HfTa2 (P-62m) by LDA (VWN) -> electronic density of states near the Fermi level (within about 0.2 eV) 1.491 states/eV per atom
Hf2Ir6C (Fm-3m) by MACE-MPA-0 (machine-learned potential) -> min. optical phonon freq. at Γ (imag. as negative) 75.49 cm-1